Computed values

DFT (PBEsol) run on ordered Zr0.5Ti0.5C in Pmmn, No. 59, (010) face, 4.5 Å thin film finished: E_surf = 1.8 J/m2
PET-OMAD-S (machine-learned potential) run on RhPb2 in I4/mcm, (101) surface, 8.8 Å film finished: E_surf = 0.7 J/m2
PET-MAD-S 1.6 (machine-learned potential) run on Zr3Si in P42/n, (100) surface, 10.9 Å film finished: E_surf = 2.0 J/m2
DFT (PBE) run on scheelite-type CaSeO4, (001) face, 11.6 Å thin film finished: E_surf = 0.3 J/m2
SevenNet-l3i5 (machine-learned potential) run on TaAsP in P2/m, No. 10, (001) face, 12.0 Å thin film finished: E_surf = 2.0 J/m2
DFT (PBEsol) run on NiCoGeSi in Pmc21, No. 26, (010) face, 11.6 Å thin film finished: E_surf = 2.2 J/m2
DFT-LDA run on δ-WN, (11-20) face, 10.0 Å thin film (remark: doubtful: it includes the strain energy of another functional's geometry) finished: E_surf = 2.3 J/m2
DFT (PBE) run on CuAuSb2 in P-3m1, No. 164, (10-10) face, 14.9 Å thin film (remark: doubtful: it includes the strain energy of another functional's geometry) finished: E_surf = 0.3 J/m2
PET-MAD-S 1.6 (machine-learned potential) run on FeB-type HfSi in Pnma, No. 62, (001) face, 15.6 Å thin film finished: E_surf = 2.4 J/m2
WC run on Mo2W in Fmmm, No. 69, (001) face, 6.7 Å thin film (remark: doubtful: it includes the strain energy of another functional's geometry) finished: E_surf = 3.2 J/m2
DFT (PBE) run on Mo3CrN4 in P-6m2, (11-20) surface, 4.2 Å film (remark: doubtful) finished: E_surf = 2.2 J/m2
r2SCAN meta-GGA run on NiZnSe2 in R-3m, (11-20) surface, 5.4 Å film finished: E_surf = 0.7 J/m2